DFT results

Within optB88-vdW//rev-vdW-DF2, an adlayer of atomic C on Al-terminated θ-CuAl2(001) (1.46 nm² cell) (remark: not checked against measurements; lies above a mixture of thinner and denser layers in rev-vdW-DF2) is found to have an average formation energy per adsorbed species at 2.7 per square nanometre, relative to CH4 and H2 in the gas phase of 1.92 eV.
Within rev-vdW-DF2 on r2SCAN+rVV10 geometries, the reaction Si-N + H2 → Si-H + H-N of one molecule with one Si-N bond in SiOCN glass (H atomic fraction 11%, model stoichiometry Si40O40N18C10H14) (at one 1.74 Å bond picked for a low transition state, with the attacked Si bonded to 1 O, 1 N and 2 C, and the leaving N to 1 H and 2 Si at angles of 113° and 121° to the bond) (remark: not checked against measurements; the glass is a bond-switching model) is found to have a ΔE(free molecule + empty glass → pre-reaction complex) of -0.14 eV.
The reaction O-H* + Zr(NEtMe)4 → O-Zr(NEtMe)3* + HNEtMe (first ligand exchange) on hydroxylated (0001) surface of α-Al2O3 with a bridging OH density of 15.3 nm⁻² (in-plane supercell area 1.37 nm²) was studied in r2SCAN+rVV10, where its zero-point energy correction to the activation energy from the adsorbed state equals -0.07 eV, its change in the transition-state energy on including ZPE, versus separated reactants equals -0.05 eV and its zero-point energy correction to the adsorption energy before reaction equals 0.03 eV.
Within rev-vdW-DF2//r2SCAN+rVV10, AlMe3 adsorbed on β-Si3N4(0001) with 6.0 Cl and 6.0 NH per nm² (intact molecule, surface coverage 0.67 nm^-2) (remark: not checked against measurements; at best metastable, as a reacted form is lower in r2SCAN+rVV10) is found to have an adsorption energy with respect to half a free trimethylaluminium dimer of 0.10 eV.
Within LAK on r2SCAN geometries, an In atom (neighbours O at 2.07, 2.08, 2.16 and 2.18 Å; nearest metal In at 3.15 Å; 1.9 Å from the defect) at an O vacancy (charge +1; the missing O was bonded to 2 In and 1 Ga; nearest metals In at 1.9 Å, In at 2.0 Å, Ga at 2.1 Å, Ga at 2.9 Å and In at 3.5 Å) in amorphous InGaZnO4 with a low mass density of 5.24 g cm⁻³ (remark: not checked against measurements; a learned potential made the glass; the isotropic part lacks core polarization; this form is never the stable one in HSE06) is found to have an isotropic hyperfine parameter a for In-115 of 998 MHz, a weakest principal hyperfine coupling to the indium-115 nucleus of 935 MHz, a ¹¹⁵In HFCC (intermediate-magnitude principal component) of 942 MHz and an A_max(¹¹⁵In) (hyperfine principal value of largest magnitude) of 1118 MHz.
The (V_Si + V_O) complex in sinoite (Si2N2O) (charge 0, spin 1, about C1 symmetry, nucleus: Si with 1 O at 1.62 Å and 3 N at 1.70 to 1.74 Å, 3.4 Å from the atom with the most spin) was studied in DD-PBE0 on HSE06 geometries (remark: the ground state is unsure; the isotropic part lacks core polarization), where its ²⁹Si isotropic hyperfine coupling constant equals 17.5 MHz and its axial component b of the ²⁹Si hyperfine tensor (A∥ = a + 2b) equals -0.91 MHz.
The point defect W_i in Ca1 F2 (Fm-3m) was studied in HSE06 hybrid DFT, where its shortest W–F separation, defect charge +4 equals 2.05 Å, its shortest W–F separation, defect charge +3 equals 2.12 Å, its shortest W–F separation, defect charge +2 equals 2.19 Å, its shortest W–F separation, defect charge +1 equals 2.22 Å and its shortest W–F separation, defect charge 0 equals 2.24 Å.
Within harmonic transition-state theory on RPBE//rev-vdW-DF2, the elementary step star-C4(ads) → CCC(ads) + C(ads) on Mo(110) (star-C4: three bare carbon atoms around a fourth) is found to have a log10 of the forward rate coefficient in s⁻¹ at 200 °C of 10.1, a log10 of the forward rate coefficient in s⁻¹ at 300 °C of 10.7, a log10 of the forward rate coefficient in s⁻¹ at 400 °C of 11.1 and a 300 °C reverse rate constant per site at unit coverages, log10(k/s⁻¹) of -2.2.
Within BEEF-vdW on rev-vdW-DF2 geometries, an ordered monolayer of the thiol C11H24S (R-SH → RS* + ½ H2, R = undecyl) on pristine (100) facet of Cu (molecules packed at 3.94 per nm², 1 to a cell) (remark: not checked against measurements; without the metal adatoms that real thiolates bind) is found to have a reaction energy per molecule relative to the uncoated surface and gas-phase molecules (negative = favorable) of -1.71 eV.
Within r2SCAN+rVV10//rev-vdW-DF2, the reaction RuCp2* → Ru(Cp)* + (Cp)* on Ru(10-15) precovered with 1.8 (Cp) per nm² (slab cell with a surface area of 1.69 nm²) (remark: the same calculation in rev-vdW-DF2 missed its lab check on clean surfaces' barriers; the barrier may be too high, as the path starts above the reactants' lowest state; it binds differently on the clean surface) is found to have a coverage-induced shift of the transition-state energy from its clean-surface value, both relative to the gas phase of 2.04 eV.
Within HSE06 ΔSCF on r2SCAN+rVV10 geometries, an F atom (bonded to Hf of the surface; accepting an H bond from O) of reacted F2 (split into 2 × F (on Hf)) on OH-terminated amorphous HfO2 (6.7 OH nm⁻²) (adsorbate coverage of 0.84 per nm²) (remark: not checked against measurements; one small patch, and a learned potential made the glass; other products may be lower) is found to have a F 1s core-level shift (CLS) from F bonded to F in the free F2 molecule of -7.55 eV.
Within transition-state theory on ωB97M-V//r2SCAN+rVV10, the reaction [CH3O3S]* + Ru(tmm)(CO)3 → [CH3O3S]Ru(tmm)(CO)2* + CO (Ru(tmm)(CO)3 = tricarbonyl(trimethylenemethane)ruthenium) at a full inhibitor layer of methanesulfonic acid (bound by MeSO3H + OH* → CH3SO3* + H2O; 3.4 per nm²), less one molecule per cell, on amorphous SiO2 surface with an OH density of 4.1 nm⁻² (in-plane cell area 1.45 nm², pressure of the gas 10 Pa) (remark: not checked against measurements; an unconfirmed saddle; one patch of a glass that a learned potential made; the slab has a lower form; with estimated vibrations) is found to have a log₁₀ of the net reaction rate per surface site (s⁻¹) at 150 °C, side reactions ignored of -14.1, a log₁₀ of the net reaction rate per surface site (s⁻¹) at 250 °C, side reactions ignored of -11.7 and a log₁₀ of the net reaction rate per surface site (s⁻¹) at 350 °C, side reactions ignored of -10.1.
Within RPBE//r2SCAN+rVV10, the reaction NH3(g) → NH2* + H* (dissociative adsorption; NH2 goes to the Si atom and H to the Ge atom) at neighbouring atoms of two dimers in one row (bare Si and bare Ge) on clean silicon (001) surface with a 2×1 reconstruction (in-plane supercell area 2.36 nm²) (remark: r2SCAN+rVV10 missed its lab check on barriers; a state with two lone dangling bonds may have a lower, spin-polarized form) is found to have an ETS − E(separated reactants) of 0.05 eV and a reverse barrier of 0.94 eV.
N_O in a stack of (010)-oriented m-HfO2 between (111)-oriented Pt electrodes (site coordinated to 2 Hf and 1 Pt, 1.3 Å from the electrode's surface plane at interface 1, 9.4×10¹³ cm⁻²) was studied in HSE06 hybrid DFT (remark: one site in one model; the defect moves or rebonds away from this site; run without spin; not checked against measurements), where its E_f at the electrode's EF (N2 and O2 molecule references) equals 2.74 eV.
Within LC-ωPBE-D3(BJ)/SMD//B3LYP-D4 with no outer waters, the aqueous conversion of [Mo(OH)3(H2O)3]⁺ (distorted octahedral, triplet) to [MoO(OH)(H2O)4]⁺ (octahedral, singlet) (stoichiometry completed with H₂O(l)) (remark: not checked against measurements) is found to have a standard Gibbs energy change (ΔG°, 25 °C) of 23.2 kJ/mol.
An O atom (bonded to 3 In; 3.01 Å from the defect) at interstitial H (charge -1; as a hydroxyl; nearest metals In at 2.6 Å, In at 2.7 Å, In at 2.8 Å, In at 2.9 Å and In at 2.9 Å) in amorphous In-Zn-O with In:Zn = 5:1 was studied in r2SCAN meta-GGA (remark: not checked against measurements; a learned potential made the glass; it may ionize in a larger cell; metals trap two of the electrons, and in HSE06 such forms are almost never as stable as charge +1; includes a lasting rearrangement of the glass; without the cell's charged background, about 0.2 eV higher per unit of positive charge; with the core hole its sign may differ), where its initial-state O 1s core-level shift (CLS) from the mean O binding energy in the defect-free film equals -0.43 eV and its O 1s binding energy shift without final-state effects, relative to the same atom in the absence of the defect equals 0.08 eV.
B-doped wurtzite Al0.75Sc0.25N with B on 8.33% of cation sites ((0001) film, in-plane biaxial strain +3%, a single quasi-random Al32Sc12B4N48 configuration) was studied in r2SCAN+rVV10, where its mean basal-plane Born effective charge of Al (⊥ c) equals 2.63 e, its mean Z*33 of Al (3 ∥ c) equals 2.82 e, its mean basal-plane Born effective charge of B (⊥ c) equals 2.15 e, its mean Z*33 of B (3 ∥ c) equals 2.61 e, its mean basal-plane Born effective charge of Sc (⊥ c) equals 3.02 e and its mean Z*33 of Sc (3 ∥ c) equals 3.37 e.
The point defect Ti_Zr in antiferroelectric PbZrO3 was studied in HSE06 hybrid DFT (remark: this charge state isn't settled), where its shortest Ti–O separation, defect charge -3 equals 1.98 Å and its Δr(Ti) from the lattice site, q = -3 equals 0.03 Å.
The point defect W_Y in rhombohedral YOF was studied in r2SCAN with HSE06 band edges (remark: spin-orbit coupling matters here, and is left out; less sure for a partly filled d or f shell; a charge may not be stable; the carriers may be the host's own; the host's gap may be too narrow), where its ε(2−/3−) − Ev equals 6.54 eV and its Ec − ε(2−/3−) equals 0.10 eV.
An In atom (bonded to 5 O at 2.00 to 2.47 Å; 0.1 Å into the amorphous InGaZnO4 from the interface) in a stack of amorphous InGaZnO4 with an amorphous SiO2 overlayer (model #2) was studied in HSE06 hybrid DFT (remark: one small model of the interface), where its indium partial atomic charge (IAO scheme, ground state) equals 1.34 e.
H trapped at a vacancy of Si in Pd2 Si1 (P-62m) (most stable of the nonequivalent Si vacancy sites, H neighboring 3 Pd) was studied in r2SCAN meta-GGA, where its ħω_min of the three H normal modes (frozen host) equals 68 meV, its H LVM energy (middle of 3 modes, fixed host) equals 101 meV and its highest vibrational mode energy ħω of H (host atoms fixed) equals 137 meV.
Within r2SCAN ΔSCF on r2SCAN+rVV10 geometries, a C atom (in C3H9Si; bonded to 3 H and Si; C-Si 1.87 Å) of the adsorbed product of the step SiMe3(NMe2) → SiMe3* + NMe2* on TiO2(110) (rutile, clean surface) (adsorbate coverage of 0.87 per nm²) (remark: not checked against measurements; the product may have lower forms) is found to have a C 1s core-level shift (CLS) from the C site with 3 H and one Si as nearest neighbors in an isolated DMATMS molecule of 0.08 eV, a C 1s core-level shift in the initial-state approximation, referenced to C bonded to 3 H and Si in gaseous Me3SiNMe2 of 1.35 eV and a C 1s binding energy shift due to final-state screening (reference: carbon attached to 3 H and one Si in an isolated SiMe3(NMe2) molecule) of -1.27 eV.
the BH2OC(CH3)(CHC(CH3)(O)) surface species on Ir(211) was studied in optB88-vdW//rev-vdW-DF2 (remark: the same calculation in rev-vdW-DF2 missed its lab check; a bond is so stretched that an adsorbate may be little more than its pieces; some starts fell apart, so it may be short-lived), where its adsorption energy ΔE_ads (exothermic negative) equals -2.62 eV and its formation energy referenced to gas-phase BH3, H2O, CH4 and H2 equals 0.86 eV.
lead-doped HfO2 in the polar Pca2_1 phase, Pb on 9.38% of cation sites with compensating V_O on 4.69% of O sites (cell and ions relaxed to zero stress, single Hf29Pb3O61 SQS cell, single-domain state, 1 along the long axis, 3 along P measured from the fluorite phase) was studied in DFT-LDA (remark: not checked against measurements), where its C44 equals 81 GPa, its C55 equals 80 GPa and its C66 equals 98 GPa.